Computed values

- delafossite CoPtO2: DFT-r2SCAN (remark: doubtful) density of states within about 0.2 eV of the Fermi level 0.111 states/eV per atom
- ordered Sc0.5Al0.5N (No. 8), -1.5% (010) biaxial strain, out-of-plane dimension fixed: DFT-PBEsol mean electron mass 1.23 electron masses